- W2C (P-31m), Ga migration by the vacancy mechanism, on W's site, paired with a vacancy of W, rich limits set by the pure elements or spontaneous vacancies, ignoring other compounds: r2SCAN (remark: this method missed its lab check; diffusion in real samples may be far faster) Ea for diffusion, equilibrium cv, W-rich 3.86 eV, Ea for diffusion, equilibrium cv, C-rich 3.82 eV
- surface-bound AlH2(MeNC(Me)NMe) on Cu(111), Me-amd: N,N'-dimethylacetamidinate: detailed balance with unit sticking on rev-vdW-DF2 (remark: this method missed its lab check on binding energies; some starts fell apart, so it may be short-lived) log₁₀ of the desorption rate coefficient in s⁻¹ at 200 °C 7.5, log₁₀ of the desorption rate coefficient in s⁻¹ at 300 °C 9.6, log₁₀ of the desorption rate coefficient in s⁻¹ at 400 °C 11.0
- C interstitial near the 4H-SiC(11-20)/nitrided SiO2 interface, 0.9 Å into the amorphous SiO2 from interface 2, bonded to 1 N at charge +2, bonded to 1 H + 1 O + 2 Si at charge -2: HSE06 (remark: one site in one model) total spin magnetic moment (q = +2) 0.00 μB, nearest-neighbor distance of the C atom, to N, charge state +2 1.211 Å, IAO charge of the C atom, charge state +2 0.23 e
- periodic bulk crystal of LaCl3 (P63/m), etch reaction LaCl3(s) + H(Me2amd)(g) → LaCl2(Me2amd)(g) + HCl(g) (Me2amd = N,N'-dimethylacetamidinate): HSE06-D3(BJ)//r2SCAN+rVV10 (remark: only r2SCAN+rVV10 has a lab check's verdict) overall reaction energy, normalised to the number of atoms removed 3.77 eV
- alpha-Al2O3 (R-3c, #167), Fe_Al, charge +1, 2 unpaired electrons, no free-carrier scattering, averaged over directions: HSE06 (partly with r2SCAN force constants) + T-matrix and Boltzmann transport (remark: the same calculation in r2SCAN missed its lab check on dopants that give free carriers; the defect's scattering is probably a little low; leaves out scattering by the defect's spin or reorientation; the change in the bonds probably reaches beyond the atoms calculated) phonon thermal conductivity at 300 K and a defect density of 1 × 10¹⁷ cm⁻³ 37.3 W/m-K, κ_lat(300 K) at a defect concentration of 1×10¹⁸ cm⁻³ 37.3 W/m-K, phonon contribution to the thermal conductivity at 300 K with 1 × 10¹⁹ defects per cm³ 36.8 W/m-K, κph (T = 300 K, N_def = 1 × 10²⁰ cm⁻³) 33.0 W/m-K, lattice thermal conductivity at 300 K for a defect concentration of 1 × 10²¹ cm⁻³ 20.7 W/m-K
- amorphous InGaO_x (In/Ga = 1/5), O atom (bonded to 3 Ga; 2.70 Å from the defect) at an O vacancy holding one H (charge +1; as H on metal; the missing O was bonded to 3 Ga; nearest metals Ga at 1.8 Å, Ga at 1.9 Å, Ga at 2.2 Å, Ga at 3.6 Å and Ga at 3.8 Å): HSE06 on r2SCAN geometries (remark: such values missed their lab check; a learned potential made the glass) ¹⁷O C_Q 6.10 MHz
- aqueous [Pt(C2H4NO2)2], square planar, singlet, ligand bound by 2 amine N and 2 carboxyl O; ligand, in any protonation state: glycinate: ωB97M-V/SMD//B3LYP-D4 with no outer waters WBI of the Pt–O bond to the ligand's carboxyl group 0.36, Wiberg bond index (WBI) for Pt–N(amine) 0.45
- 3C-SiC (F-43m), interstitial H, net spin 1 μB at charge 0 and 0 μB at charge -1, in a metastable form at charge 0: HSE06 (remark: one charge is never the lowest (negative U); such energies were too low in their lab check) vertical transition energy for radiative electron capture, initial charge state 0 0.70 eV, E_abs for electron photoemission to the conduction band from q = -1 (vertical) 1.71 eV, Eem for hole capture at q = -1 (vertical, if radiative) 0.52 eV, vertical photoionization energy for hole emission from charge state 0 1.53 eV
- a-InGaZnO4 (cooling rate 270 K/ps), In atom (neighbours O at 2.02, 2.06, 2.12 and 2.13 Å; H at 2.06 Å; nearest metal Zn at 3.27 Å; 2.06 Å from the defect) at an O vacancy holding one H (charge 0; as H on metal; the missing O was bonded to 1 In, 1 Ga and 1 Zn; nearest metals Ga at 1.3 Å, Zn at 2.2 Å, In at 2.3 Å, In at 3.1 Å and Ga at 3.5 Å): LAK on r2SCAN geometries (remark: a learned potential made the glass; it may ionize in a larger cell; this form is never the stable one in HSE06) atomic s spin population ρs in the PAW sphere 0.008 electrons, p component of the local spin magnetization in the PAW sphere 0.012 electrons, net spin of d character in the atom's projector augmented-wave sphere 0.005 electrons
- Na2Si2O5 glass, one Ar atom, at one cell's bottleneck, in a ring of 2 Na, 5 Si and 7 O atoms, centred 1.3 Å from the nearest atom of the undisturbed glass, closest contact Ar to O 2.60 Å, at the transition state: r2SCAN+rVV10 (remark: a learned potential made the glass; bonds of the glass change) QTAIM charge of Ar -0.02 e, max. glass-atom displacement 2.04 Å, glass strain energy 0.72 eV, residual strain energy E_strain after removing the gas 0.10 eV
- HfZrO4 (Pc), Ta on Hf's site next to a vacancy of O, polar orthorhombic phase, Hf and Zr in alternate (001) planes, charge -2, spin 1/2, on the O site with 1 Hf and 2 Zr at a mean 2.11 Å, about C1 symmetry, nucleus: Zr with 6 O at 2.16 to 2.46 Å and 1 Ta at 2.83 Å, 2.83 Å from the atom with the most spin: r2SCAN on HSE06 geometries Voronoi spin population of the atom 0.094 electrons
- pristine TiN(100), ordered monolayer of the alcohol C8H18O (R-OH → RO* + ½ H2, R = octyl), 4.48 molecules per nm², 2 per cell: rev-vdW-DF2 (remark: this kind of calculation missed its lab check; such tilts were far too large) avg. tail tilt vs. surface normal 41 deg